DFT results

r2SCAN run on Sc5TaN6 [C2/m], interstitial Co finished: binding energy of one added Co atom = -6.07 eV, volume that one added Co atom takes up = 15.3 Å³, change of the cell's net moment with one Co atom added = 0.00 μB
r2SCAN run on rhombohedral NiSi64 [No. 166], Co in an interstitial position (Co_{i}) finished: binding energy of one added Co atom = -1.27 eV, volume that one added Co atom takes up = -1.6 Å³, change of the cell's net moment with one Co atom added = 1 μB
r2SCAN run on cubic CdSe4Zn3 [No. 215], Co in an interstitial position (Co_{i}) (remark: may include the filling of a band) finished: binding energy of one added Co atom = -3.16 eV
r2SCAN run on orthorhombic Ge3SiTi2 [No. 20], Co in an interstitial position (Co_{i}) finished: binding energy of one added Co atom = -1.00 eV, volume that one added Co atom takes up = 17.0 Å³, change of the cell's net moment with one Co atom added = 0.00 μB